Calculated properties

We ran HSE06 on RbTlNpF6 [#163] and found that its calculated bandgap energy is 4.14 eV.
We ran r²SCAN on CePd2In4 [Pnma] and found that its calculated bandgap energy is 0.00 eV.